Calculated properties

DFT-PBEsol predicts that C-doped Σ13 (320)[001] symmetric tilt grain boundary in fcc Cu (one solute atom per 0.69 nm²) (remark: the same calculation in r2SCAN missed its lab check) has a solute trapping energy at the most stable trap site relative to an interstitial site in bulk Cu, negative if trapped of -0.71 eV.